Calculated properties

SiCl3OH_ad → SiCl3_ad + OH_ad on O-precovered Mo3Si(110) (Si-term., 11.8 O_ad/nm²), supercell area of 1.35 nm²
functional: RPBE//rev-vdW-DF2
remark: the surface itself rearranges; it may split as it lands; the layer has a lower arrangement that the search missed; only an estimate, as no saddle converged; the reactant is unbound in this method, so this means little
forward barrier Ea,fwd, referenced to the adsorbed reactant: 2.24 eV